Simulation summary

tetragonal zinc phosphide by DFT-r2SCAN => net magnetic moment 0.00 μB/atom
ScZrF₇ [Amm2] by DFT-r2SCAN => net magnetic moment 0.00 μB/atom
SbCl2F [P-1] by r2SCAN+rVV10 => net magnetic moment 0.00 μB/atom
Na2Cd3SnAs4 [Cm] by r2SCAN+rVV10 => net magnetic moment 0.00 μB/atom
KTa₂S₄ [Pmm2] by DFT-r2SCAN => net magnetic moment 0.00 μB/atom
LaRh3Ga2 [P6/mmm] by r2SCAN+rVV10 => net magnetic moment 0.00 μB/atom
lithium tetrafluoroborate (LiBF₄) [P2₁/m] by DFT-r2SCAN => net magnetic moment 0.00 μB/atom
Na6Te5 [R-3m] by DFT-r2SCAN => net magnetic moment 0.00 μB/atom
IrPtBe3 [I4mm] by r2SCAN+rVV10 => net magnetic moment 0.00 μB/atom
calcium phosphide (Ca₃P₂) [Pnma] by r2SCAN+rVV10 => net magnetic moment 0.00 μB/atom
cesium tantalate (CsTaO₃) [R-3] by DFT-r2SCAN => net magnetic moment 0.00 μB/atom
Rh2O3(II)-type alumina by DFT-r2SCAN => net magnetic moment 0.00 μB/atom